DFT results

β-Si3N4(0001) surface terminated with 6.0 NH2 and 6.0 NH per nm², band of the bend of NH bonded to two Si (mixed with the antisymmetric Si-N stretch of NH bonded to two Si; the higher in wavenumber of 2 such; one mode per cell) at the reacting site after the step N-H* + MoCl5 → N-MoCl4* + HCl, 1.5 nm² per periodic cell by r2SCAN+rVV10 (remark: not checked against measurements; the product may have lower forms) => infrared intensity I⊥ (per cell, field perpendicular to the surface plane) 20 km/mol
a-SiO2 (4.1 OH/nm²), band of the bend of OH bonded to Si (mixed with the Si-O stretch of OH bonded to Si; motion of the slab's own bonds; the highest in wavenumber of 4 such; one mode per cell) at the reacting site after the step O-H* + O-MoCl4* → (O)2MoCl3* + HCl (earlier: MoCl5 binds at O-H and loses Cl as HCl), 1.5 nm² per periodic cell by r2SCAN+rVV10 (remark: not checked against measurements; one small patch, and a learned potential made the glass; the product may have lower forms) => infrared intensity I⊥ (per cell, field perpendicular to the surface plane) 2.4 km/mol
clean Si(001)-2×1, band of the rock of AsH2 bonded to Si (one mode per cell) at the reacting site after the step AsH3(g) → AsH2* + H* (at the two atoms of one dimer (bare Si and bare Ge)), 2.4 nm² cell by DFT-PBEsol (remark: not checked against measurements; the product may have lower forms) => infrared intensity I⊥ (per cell, field perpendicular to the surface plane) 3.0 km/mol
a-HfO2 (6.7 OH/nm²), band of the O-H stretch of OH bonded to two Hf (the 3rd highest in wavenumber of 3 such; one mode per cell), 1.2 nm² per periodic cell by DFT-PBEsol (remark: not checked against measurements; one small patch, and a learned potential made the glass; rough, from few k-points) => integrated IR absorption intensity per cell, summed over both in-plane polarisations 72 km/mol
Cu(111) (clean), band of the bend of CH bonded to two C (the 5th highest in wavenumber of 8 such; 2 modes per cell) at the reacting site after the step aniline → NHPh* + H* (aniline dissociates at a bond to H), 0.9 nm² per periodic cell by rev-vdW-DF2 (remark: not checked against measurements; the product may have lower forms) => infrared intensity I⊥ (per cell, field perpendicular to the surface plane) 0.2 km/mol
Ge(100)-(2×1), with one OH and one H on each dimer, and every OH on the same side of the row, band of the antisymmetric C-H stretch of CH3 bonded to Si (6 modes per cell) at the reacting site after the step O-H* + SiMe3(NMe2) → O-SiMe3* + HNMe2, 1.3 nm² cell by r2SCAN+rVV10 (remark: not checked against measurements; this method's intensities are noisy on Si and Ge, and weak ones by twofold or more; the product may have lower forms) => infrared intensity I⊥ (per cell, field perpendicular to the surface plane) 24 km/mol